DFT results

At the DFT-PBEsol level, AuNiPdIn in P3m1 shows a crystallographic density D_x of 12.51 g/cm^3, an avg. NN distance r_NN of 2.644 Å, a length of lattice vector a of 2.925 Å, a c lattice constant of 8.543 Å and a mean In–neighbor distance (3 nearest neighbors) of 2.590 Å.
According to DFT-PBE, ordered Ta1.5Nb1.5Sb in R-3 (m/n superlattice, m = 2, n = 2) has a crystallographic density D_x of 11.93 g/cm^3, an avg. NN distance r_NN of 2.717 Å, a length of lattice vector a of 7.483 Å, a c lattice constant of 18.35 Å, a mean Nb–neighbor distance (14 nearest neighbors) of 3.077 Å and a mean Ta–neighbor distance (14 nearest neighbors) of 3.075 Å.
At the DFT (LDA) level, Co4AgAuZn2 in P2/m (m/n superlattice, m = 1, n = 1) shows a crystallographic density D_x of 11.31 g/cm^3, an avg. NN distance r_NN of 2.492 Å, a length of lattice vector a of 4.416 Å, a b-axis length of 2.643 Å, a c lattice constant of 8.617 Å and a lattice angle β of the conventional cell of 101.5 °.
At the DFT-PBEsol level, KLiTaNbO6 in R3 (1 + 1 superlattice) shows a crystallographic density D_x of 5.556 g/cm^3, an avg. NN distance r_NN of 1.993 Å, a length of lattice vector a of 5.558 Å, a c lattice constant of 13.94 Å, a mean Nb–neighbor distance (3 nearest neighbors) of 1.886 Å and a mean Ta–neighbor distance (3 nearest neighbors) of 1.911 Å.
According to DFT-PBEsol, FeCo2Mn in P4/mmm (remark: doubtful) has a crystallographic density D_x of 9.069 g/cm^3, an avg. NN distance r_NN of 2.446 Å, a length of lattice vector a of 3.500 Å, a c lattice constant of 3.418 Å and a mean Mn–neighbor distance (12 nearest neighbors) of 2.456 Å.
At the DFT-PBEsol level, 3C-elemental silver shows a crystallographic density D_x of 10.76 g/cm^3, an avg. NN distance r_NN of 2.866 Å, a length of lattice vector a of 4.054 Å and a mean Ag–neighbor distance (12 nearest neighbors) of 2.866 Å. As measured, it has a density of 10.5 g/cm³ (cubic close-packed) and a = 4.09 Å (fcc).
At the PBE+D3(BJ) level, WMoSe2S2 in P3m1 (m/n superlattice, m = 2, n = 2) shows a crystallographic density D_x of 7.503 g/cm^3, an avg. NN distance r_NN of 2.448 Å, a length of lattice vector a of 3.212 Å, a c lattice constant of 12.43 Å, a mean Se–neighbor distance (3 nearest neighbors) of 2.525 Å and a mean S–neighbor distance (3 nearest neighbors) of 2.409 Å.
At the DFT-PBEsol level, HfZrSn2O8 in C222 shows a crystallographic density D_x of 6.283 g/cm^3, an avg. NN distance r_NN of 2.051 Å, a length of lattice vector a of 5.597 Å, a b-axis length of 10.72 Å, a c lattice constant of 5.597 Å and a mean Sn–neighbor distance (6 nearest neighbors) of 2.071 Å.
According to DFT-PBE, HfMoCN in P3m1 (3 + 3 superlattice) has a crystallographic density D_x of 10.81 g/cm^3, an avg. NN distance r_NN of 2.240 Å, a length of lattice vector a of 3.067 Å, a c lattice constant of 17.00 Å, a mean N–neighbor distance (6 nearest neighbors) of 2.273 Å and a mean C–neighbor distance (6 nearest neighbors) of 2.264 Å.
At the DFT-PBEsol level, ordered Al0.5Ga0.5As in P3m1 (m/n superlattice, m = 3, n = 3) shows a crystallographic density D_x of 4.452 g/cm^3, an avg. NN distance r_NN of 2.460 Å, a length of lattice vector a of 4.010 Å, a c lattice constant of 19.81 Å, a mean Ga–neighbor distance (4 nearest neighbors) of 2.464 Å and a mean Al–neighbor distance (4 nearest neighbors) of 2.461 Å.
At the DFT-PBEsol level, ordered Cd0.5Hg0.5O in P4/nmm (m/n superlattice, m = 4, n = 4) shows a crystallographic density D_x of 10.58 g/cm^3, an avg. NN distance r_NN of 2.345 Å, a length of lattice vector a of 3.341 Å, a c lattice constant of 19.40 Å, a mean Cd–neighbor distance (6 nearest neighbors) of 2.356 Å and a mean Hg–neighbor distance (6 nearest neighbors) of 2.411 Å.
According to DFT-PBE, Nb4AlGaC2 in P-3m1 (2 + 2 superlattice) has a crystallographic density D_x of 7.015 g/cm^3, an avg. NN distance r_NN of 2.351 Å, a length of lattice vector a of 3.125 Å, a c lattice constant of 27.57 Å, a mean Ga–neighbor distance (12 nearest neighbors) of 2.983 Å and a mean Al–neighbor distance (12 nearest neighbors) of 3.000 Å.
At the DFT-PBE level, gallium(III) nitride in P63/mmc shows a crystallographic density D_x of 5.939 g/cm^3, an avg. NN distance r_NN of 1.919 Å, a length of lattice vector a of 3.323 Å, a c lattice constant of 4.895 Å and a mean Ga–neighbor distance (5 nearest neighbors) of 2.130 Å. In the lab, GaN (wurtzite, P63mc) shows a density of 6.1 g/cm³ (300 K).
According to DFT (LDA), AlGaAsSb in Pm (m/n superlattice, m = 1, n = 1) has a crystallographic density D_x of 4.818 g/cm^3, an avg. NN distance r_NN of 2.490 Å, a length of lattice vector a of 7.176 Å, a b-axis length of 4.153 Å, a c lattice constant of 7.192 Å and a lattice angle β of the conventional cell of 109.3 °.
At the DFT-PBEsol level, chalcopyrite silver aluminum disulfide in I-42d shows a crystallographic density D_x of 3.995 g/cm^3, an avg. NN distance r_NN of 2.324 Å, a length of lattice vector a of 5.627 Å, a c lattice constant of 10.45 Å and a mean S–neighbor distance (4 nearest neighbors) of 2.386 Å. As measured, it has a density of 3.94 g/cm³ (chalcopyrite) and a = 5.707, c = 10.28 Å (chalcopyrite, 298 K).
According to PBE+D3(BJ), MoTaSe2S2 in P-6m2 (m/n superlattice, m = 2, n = 2) has a crystallographic density D_x of 7.183 g/cm^3, an avg. NN distance r_NN of 2.500 Å, a length of lattice vector a of 3.285 Å, a c lattice constant of 12.35 Å, a mean S–neighbor distance (3 nearest neighbors) of 2.432 Å and a mean Se–neighbor distance (3 nearest neighbors) of 2.569 Å.
At the DFT-PBE level, Heusler Co2MnSb in Fm-3m shows a crystallographic density D_x of 8.981 g/cm^3, an avg. NN distance r_NN of 2.606 Å, a length of lattice vector a of 6.017 Å and a mean Sb–neighbor distance (8 nearest neighbors) of 2.606 Å.
According to DFT-PBE, MoWRu4Co2 in P-6m2 (m/n superlattice, m = 1, n = 1) has a crystallographic density D_x of 12.11 g/cm^3, an avg. NN distance r_NN of 2.609 Å, a length of lattice vector a of 2.733 Å, a c lattice constant of 17.00 Å, a mean Mo–neighbor distance (12 nearest neighbors) of 2.725 Å and a mean W–neighbor distance (12 nearest neighbors) of 2.733 Å.
At the DFT-PBEsol level, wurtzite aluminum arsenide shows a crystallographic density D_x of 3.685 g/cm^3, an avg. NN distance r_NN of 2.459 Å, a length of lattice vector a of 4.011 Å, a c lattice constant of 6.593 Å and a mean As–neighbor distance (4 nearest neighbors) of 2.461 Å. In the lab, AlAs (zincblende, F-43m) shows a density of 3.76 g/cm³.
According to DFT-PBE, Mn2Ni2SeSTe2 in P3m1 (2 + 2 superlattice) (remark: doubtful) has a crystallographic density D_x of 6.740 g/cm^3, an avg. NN distance r_NN of 2.583 Å, a length of lattice vector a of 3.811 Å, a c lattice constant of 23.25 Å, a mean Se–neighbor distance (6 nearest neighbors) of 2.595 Å and a mean S–neighbor distance (6 nearest neighbors) of 2.553 Å.
According to DFT-PBEsol, RbNaLi2Se4 in P-3m1 (m/n superlattice, m = 2, n = 2) has a crystallographic density D_x of 3.627 g/cm^3, an avg. NN distance r_NN of 2.774 Å, a length of lattice vector a of 4.830 Å, a c lattice constant of 19.87 Å, a mean Na–neighbor distance (6 nearest neighbors) of 3.049 Å and a mean Rb–neighbor distance (6 nearest neighbors) of 3.063 Å.
According to DFT-PBEsol, NiVPt in P4/nmm (m/n superlattice, m = 1, n = 1) has a crystallographic density D_x of 11.68 g/cm^3, an avg. NN distance r_NN of 2.390 Å, a length of lattice vector a of 4.019 Å, a c lattice constant of 5.365 Å, a mean Pt–neighbor distance (4 nearest neighbors) of 2.509 Å and a mean V–neighbor distance (4 nearest neighbors) of 2.330 Å.
At the DFT-PBEsol level, ordered Al0.5Ga0.5N in P3m1 (m/n superlattice, m = 4, n = 4) shows a crystallographic density D_x of 4.738 g/cm^3, an avg. NN distance r_NN of 1.913 Å, a length of lattice vector a of 3.149 Å, a c lattice constant of 20.36 Å, a mean Ga–neighbor distance (4 nearest neighbors) of 1.938 Å and a mean Al–neighbor distance (4 nearest neighbors) of 1.906 Å.
At the DFT-PBEsol level, Cs2CdPbF6 in Fm-3m (m/n superlattice, m = 1, n = 1) shows a crystallographic density D_x of 5.829 g/cm^3, an avg. NN distance r_NN of 2.458 Å, a length of lattice vector a of 9.272 Å, a mean Pb–neighbor distance (6 nearest neighbors) of 2.405 Å and a mean Cd–neighbor distance (6 nearest neighbors) of 2.231 Å.
According to DFT-PBE, infinite-layer SrCoO2 has a crystallographic density D_x of 5.564 g/cm^3, an avg. NN distance r_NN of 2.104 Å, a length of lattice vector a of 3.856 Å, a c lattice constant of 3.585 Å and a mean Sr–neighbor distance (8 nearest neighbors) of 2.632 Å.
At the DFT-PBEsol level, PdPt in P4/mmm (m/n superlattice, m = 3, n = 3) shows a crystallographic density D_x of 16.96 g/cm^3, an avg. NN distance r_NN of 2.745 Å, a length of lattice vector a of 2.759 Å, a c lattice constant of 11.63 Å, a mean Pd–neighbor distance (12 nearest neighbors) of 2.748 Å and a mean Pt–neighbor distance (12 nearest neighbors) of 2.759 Å.
At the DFT-PBE level, Al2B2N2AsP in P3m1 (m/n superlattice, m = 2, n = 2) shows a crystallographic density D_x of 3.590 g/cm^3, an avg. NN distance r_NN of 1.790 Å, a length of lattice vector a of 3.221 Å, a c lattice constant of 21.57 Å, a mean P–neighbor distance (3 nearest neighbors) of 2.006 Å and a mean As–neighbor distance (3 nearest neighbors) of 2.044 Å.
According to DFT-PBEsol, ZnCdC2O6 in R32 (2 + 2 superlattice) has a crystallographic density D_x of 4.774 g/cm^3, an avg. NN distance r_NN of 1.470 Å, a length of lattice vector a of 4.790 Å, a c lattice constant of 31.28 Å, a mean Cd–neighbor distance (6 nearest neighbors) of 2.289 Å and a mean Zn–neighbor distance (6 nearest neighbors) of 2.113 Å.
According to DFT-PBEsol, ordered Cd0.5Hg0.5Se in P3m1 (m/n superlattice, m = 1, n = 1) has a crystallographic density D_x of 6.847 g/cm^3, an avg. NN distance r_NN of 2.642 Å, a length of lattice vector a of 4.324 Å, a c lattice constant of 7.055 Å, a mean Cd–neighbor distance (4 nearest neighbors) of 2.637 Å and a mean Hg–neighbor distance (4 nearest neighbors) of 2.658 Å.
At the DFT-PBE level, HfZrAlAsTe2 in Pmm2 (m/n superlattice, m = 1, n = 1) shows a crystallographic density D_x of 7.525 g/cm^3, an avg. NN distance r_NN of 2.832 Å, a length of lattice vector a of 3.763 Å, a b-axis length of 3.768 Å, a c lattice constant of 9.755 Å and a mean Zr–neighbor distance (8 nearest neighbors) of 2.924 Å.
At the DFT-PBEsol level, tungstic oxide in R-3c shows a crystallographic density D_x of 7.164 g/cm^3, an avg. NN distance r_NN of 1.900 Å, a length of lattice vector a of 5.319 Å, a c lattice constant of 13.16 Å and a mean W–neighbor distance (6 nearest neighbors) of 1.900 Å. Measurements on WO3 (monoclinic, P21/c) find a density of 7.2 g/cm³.
According to DFT-r2SCAN, Sn4TeSeS6 in C2 (2 + 2 superlattice) has a crystallographic density D_x of 3.895 g/cm^3, an avg. NN distance r_NN of 2.453 Å, a length of lattice vector a of 11.60 Å, a b-axis length of 5.967 Å, a c lattice constant of 21.53 Å and a lattice angle β of the conventional cell of 91.24 °.